Computed values

| compound | system | theory | remark | total EI cross section (200 eV) [Å²] | total EI cross section (500 eV) [Å²] | total EI cross section (1000 eV) [Å²] |
|---|---|---|---|---|---|---|
| gaseous ZrF4(NH3) | name: amminetetrafluorozirconium | binary-encounter-Bethe (BEB) theory on G0W0 levels//ωB97X-D3(BJ) | not checked against measurements | 10.4 | 6.75 | 4.26 |
| gaseous GeF3(OH) | name: trifluoro(hydroxy)germane | binary-encounter-Bethe (BEB) theory on G0W0 levels//ωB97X-D3(BJ) | not checked against measurements | 6.98 | 4.56 | 2.89 |
| gaseous CF3C≡CH | name: 3,3,3-trifluoropropyne | binary-encounter-Bethe (BEB) theory on G0W0 levels//ωB97X-D3(BJ) | not checked against measurements | 7.64 | 4.91 | 3.09 |
| gaseous GaF(OH)2 | name: fluorodihydroxogallium | binary-encounter-Bethe (BEB) theory on G0W0 levels//ωB97X-D3(BJ) | not checked against measurements | 7.11 | 4.75 | 3.07 |
| gaseous MnF3 | name: manganese trifluoride | binary-encounter-Bethe (BEB) theory on G0W0 levels//ωB97X-D3(BJ) | not checked against measurements | 6.49 | 4.43 | 2.87 |